DFT results

H-capped Si(100)-(2×1) dimer surface, one H per dimer atom, after Cl substitution of 3.4 H per square nanometre, removal of one surface atom as SiCl2(g), A = 1.18 nm² per surface cell | r²SCAN+rVV10 (remark: not checked against measurements; an upper bound) | removal energy (at the easiest site found, with any ligands taken from the surface): 5.72 eV
Cu(100) surface carrying 3.9 adsorbed iodine atoms per nm², with no termination before adsorption, removal of one surface atom as CuI(g), A = 1.01 nm² per surface cell | rev-vdW-DF2//r²SCAN+rVV10 (remark: not checked against measurements; an upper bound) | removal energy (at the easiest site found, with any ligands taken from the surface): 4.15 eV
hydroxylated α-Al2O3(0001) (15.3 μ-OH nm⁻²) after Cl-for-OH substitution at 5.1 nm⁻², removal of one surface atom as AlCl3(g), A = 1.37 nm² per surface cell | HSE06//r²SCAN+rVV10 (remark: not checked against measurements; a rebuilt layer, which a real surface needn't reach; an upper bound) | removal energy (at the easiest site found, with any ligands taken from the surface): 2.08 eV
initially bare Ge(100), with buckled dimers (p(2×2)), after adsorbing 1.6 Br per nm², removal of one surface atom as GeBr(g), 1.28 nm² cell | RPBE//r²SCAN+rVV10 (remark: not checked against measurements; an upper bound) | removal energy (at the easiest site found, with any ligands taken from the surface): 3.26 eV
initially bare Mo(110), after adsorbing 7.2 N per nm², removal of one surface atom as Mo(g), 0.84 nm² cell | r²SCAN+rVV10 (remark: not checked against measurements; an upper bound) | removal energy (at the easiest site found, with any ligands taken from the surface): 6.33 eV
TiN(111), with a full layer of O in the places of the next N, after adsorbing 9.7 Cl per nm², removal of one surface atom as TiCl4(g), A = 0.93 nm² per surface cell | r²SCAN+rVV10 (remark: not checked against measurements; a rebuilt layer, which a real surface needn't reach; an upper bound) | removal energy (at the easiest site found, with any ligands taken from the surface): 6.51 eV
initially bare bixbyite In2O3(111), after replacing 1.7 O per nm² by 2 Br each, removal of one surface atom as InBr3(g), 1.78 nm² cell | HSE06//r²SCAN+rVV10 (remark: not checked against measurements; an upper bound) | removal energy (at the easiest site found, with any ligands taken from the surface): 4.11 eV
AlN (10-10) surface, bare before adsorption, with 6.5 × 10¹⁴ H atoms/cm² adsorbed, removal of one surface atom as NH3(g), A = 0.93 nm² per surface cell | HSE06//r²SCAN+rVV10 (remark: not checked against measurements; an upper bound) | removal energy (at the easiest site found, with any ligands taken from the surface): 5.68 eV